Crystal, Case, Theory, Remark, "Core-level Si 2p3/2 binding energy (from the vacuum level of the adsorbate-free surface, calibrated to one measured line) [eV]", Core-level Si 2p3/2 binding-energy shift (relative to the substrate's own line) [eV], Initial-state part of the Si 2p3/2 shift (relative to the substrate's own line) [eV], Final-state (screening) part of the Si 2p3/2 shift (relative to the substrate's own line) [eV]
H-terminated Si(111) (one H per top-layer Si atom), "surface Si atom (bonded to 3 Si, and to C of the adsorbate; 0.1 Å above the adsorbate-free surface's top heavy atom) beside reacted C2H4 (turned into C2H5 (with H from the slab, on Si)), coverage 0.87 per nm²", r2SCAN ΔSCF on r2SCAN+rVV10 geometries, other products may be lower, 104.10, 0.11, -0.12, 0.23